Simulation summary

BaSm<sub>2</sub>O<sub>4</sub> (barium samarium oxide) in Cmcm, no. 63 by HSE06 (remark: 4f levels left out) -> computed energy gap 4.19 eV
BGeLiO<sub>4</sub> in I-4, no. 82 by PBE -> computed smallest direct gap 4.87 eV
V<sub>2</sub>O<sub>5</sub> (vanadium oxide) in Fdd2, no. 43 by HSE06 -> computed energy gap 4.33 eV [experiment: V2O5 (Pmmn): band gap = 2.3 eV]
HSbTi<sub>3</sub> in Pm-3m, no. 221 by PBEsol -> mean atomic volume 13.8 Å^3/atom
Li<sub>2</sub>Mn<sub>4</sub>CdP<sub>4</sub> (lithium manganese cadmium phosphide) in P222, no. 16 by r2SCAN -> theoretical density 3.90 g/cc, E<sub>hull</sub> (compound itself excluded from the hull) 21 meV atom⁻¹, E<sub>coh</sub> per atom 3.39 eV/atom
Fe<sub>2</sub>K<sub>3</sub>O<sub>8</sub>Si<sub>2</sub> in P-4, no. 81 by PBE -> formation energy from the elements -2.02 eV/atom
KSbS2 in C2/c by r2SCAN -> Raman shift of the strongest line above 50 cm⁻¹ 330 cm^-1, Raman scattering efficiency of the strongest peak above 50 cm⁻¹ 1491.0 10⁻⁹ per cm and steradian, combined scattering efficiency of all Raman peaks above 50 cm⁻¹ (longitudinal optical phonons omitted) 3911.7 10⁻⁹ per cm and steradian, integrated intensity of the dominant Raman line normalised to the sum over all lines above 50 cm⁻¹ (LO lines excluded) 38 %, highest Γ-point phonon frequency without LO–TO splitting 335 cm^-1
MoPt2-type Ni<sub>2</sub>V, double counting: fixed, kelvin: 600 by PBEsol+DMFT at 600 K with a fixed double counting -> share of the density of states projected onto magnetic ions at the poorer gap edge in dynamical mean-field theory (0 if there is no gap or a wide band sets it) 0.0 %
PdSnF<sub>8</sub> (palladium tin fluoride) in C2, no. 5 by r2SCAN -> formation energy from the elements -1.96 eV/atom
AsPaRuSb in P4/nmm, no. 129 by PBE -> magnetic moment per atom 0.00 Bohr magnetons per atom
MgTi3Ni2B4 in Pmmm by r2SCAN -> theoretical density 5.16 g/cc, E<sub>hull</sub> (compound itself excluded from the hull) 55 meV atom⁻¹, E<sub>coh</sub> per atom 5.74 eV/atom, electronic DOS g(E<sub>F</sub>) 0.49 per eV per atom
Sr<sub>2</sub>LaTa<sub>3</sub>O<sub>11</sub> (strontium lanthanum tantalum oxide) in Immm, no. 71 by HSE06 -> formation energy from the elements -3.21 eV/atom
Sr2PdH2O2 in I4/mmm by r2SCAN -> mean atomic volume 12.8 Å^3/atom
I<sub>4</sub>LuS<sub>4</sub>Y<sub>3</sub> in Cmm2, no. 35 by r2SCAN+rVV10 -> formation energy from the elements -2.06 eV/atom
Mn<sub>4</sub>Nd<sub>6</sub>O<sub>7</sub>P<sub>4</sub> in P-4m2, no. 115 by r2SCAN (remark: 4f moments left out) -> magnetic moment per atom 0.00 Bohr magnetons per atom
WMo2Re5 in Cmmm by PBE -> bulk modulus B<sub>0</sub> 322 GPa
Rb-Mg-Pb compound Rb<sub>6</sub>Mg<sub>7</sub>Pb<sub>5</sub> in I4mm, no. 107 by r2SCAN -> E<sub>hull</sub> (compound itself excluded from the hull) 25 meV atom⁻¹, electronic DOS g(E<sub>F</sub>) 0.58 per eV per atom
F<sub>2</sub>Hg<sub>3</sub>S<sub>2</sub> in I2<sub>1</sub>3, no. 199 by PBE -> theoretical density 7.89 g/cc, E<sub>hull</sub> (compound itself excluded from the hull) -36 meV atom⁻¹, E<sub>coh</sub> per atom 2.05 eV/atom [experiment: density = 8.68 g/cm³ (cubic, calculated from lattice parameter, X-ray density)]
BaGaH<sub>5</sub> (barium gallium hydride) in Pmn2<sub>1</sub>, no. 31 by HSE06 -> computed smallest direct gap 4.52 eV
Lu<sub>2</sub>Sc<sub>2</sub>Hf<sub>3</sub>O<sub>12</sub> (lutetium scandium hafnium oxide) in P-1, no. 2 by PBE -> magnetic moment per atom 0.00 Bohr magnetons per atom
Ag<sub>3</sub>FeCl<sub>6</sub> (silver iron chloride) in R-3, no. 148 by r2SCAN+rVV10 -> magnetic moment per atom 0.00 Bohr magnetons per atom
PbBi2CuO5 in P-1 by r2SCAN -> mean atomic volume 17.4 Å^3/atom
KBaMnO4 in Pnma by r2SCAN+U -> theoretical density 4.23 g/cc, E<sub>hull</sub> (compound itself excluded from the hull) -23 meV atom⁻¹
LiNbN<sub>2</sub> (lithium niobium nitride) in P2<sub>1</sub>/m, no. 11 by r2SCAN+rVV10 -> magnetic moment per atom 0.00 Bohr magnetons per atom
TlZrF<sub>6</sub> (thallium zirconium fluoride) in R-3, no. 148 by r2SCAN -> maximum atomic magnetic moment μ<sub>max</sub> 0.26 Bohr magnetons, spontaneous magnetization 0.00 T, energy change from FM to the most stable non-FM ordering -15 meV per magnetic atom
CrFS in Pmmn, no. 59 by r2SCAN+rVV10 -> mean atomic volume 15.3 Å^3/atom
KCr2F6 in P21/c by r2SCAN+U (remark: the magnetic order is undecided) -> maximum atomic magnetic moment μ<sub>max</sub> 3.09 Bohr magnetons, spontaneous magnetization 0.65 T, energy change from FM to the most stable non-FM ordering 1 meV per magnetic atom
Cs<sub>2</sub>CoO<sub>3</sub> (cesium cobalt oxide) in C2/m, no. 12 by r2SCAN+U -> formation energy from the elements -1.31 eV/atom
CrO (chromium oxide) in R-3m, no. 166 by HSE06 -> computed smallest direct gap 0.66 eV, theoretical density 4.95 g/cc
AgP<sub>2</sub>ScSe<sub>6</sub> in P-31c, no. 163 by HSE06 -> computed smallest direct gap 2.47 eV
Ca<sub>4</sub>FeO<sub>5</sub> (calcium iron oxide) in R-3m, no. 166 by r2SCAN+U (remark: the magnetic order is undecided) -> maximum atomic magnetic moment μ<sub>max</sub> 3.56 Bohr magnetons, spontaneous magnetization 0.36 T, energy change from FM to the most stable non-FM ordering 0.0 meV per magnetic atom
C<sub>4</sub>SiTi<sub>2</sub>W<sub>3</sub> in P6<sub>3</sub>/mmc, no. 194, spin-unpolarized by PBE -> mean atomic volume 11.2 Å^3/atom